Calculated properties

Formula, Case, Functional, Remark, Result
clean (110) facet of Mo, "reaction Hf(NEtMe)4 → C12H31HfN4* + H* (by C-H scission; Hf(NEtMe)4 = tetrakis(ethylmethylamido)hafnium), slab cell with a surface area of 1.12 nm²", r2SCAN+rVV10, crowded by its periodic images, C-H distance at the transition state (a bond that the reaction breaks) 1.54 Å; lower bound on the transition state's imaginary frequency 1063 cm-1; zero-point correction to the transition-state energy (relative to the separated reactants) -0.19 eV
clean (111) facet of Cu, "reaction SiMe3(NMe2) → C5H14NSi* + H* (by C-H scission; SiMe3(NMe2) = (dimethylamino)trimethylsilane), slab cell with a surface area of 0.88 nm²", r2SCAN+rVV10, -, C-H distance at the transition state (a bond that the reaction breaks) 2.10 Å; lower bound on the transition state's imaginary frequency 46 cm-1; zero-point correction to the transition-state energy (relative to the separated reactants) -0.15 eV
clean (0001) facet of Ru, "reaction EtSH → C2H5S* + H* (by C-H scission; EtSH = ethanethiol), slab cell with a surface area of 1.01 nm²", r2SCAN+rVV10, -, C-H distance at the transition state (a bond that the reaction breaks) 1.45 Å; lower bound on the transition state's imaginary frequency 893 cm-1
clean (110) facet of W, "reaction RuCp2 → C10H9Ru* + H* (by C-H scission; RuCp2 = bis(cyclopentadienyl)ruthenium), slab cell with a surface area of 1.13 nm²", r2SCAN+rVV10, crowded by its periodic images, C-H distance at the transition state (a bond that the reaction breaks) 1.45 Å; lower bound on the transition state's imaginary frequency 716 cm-1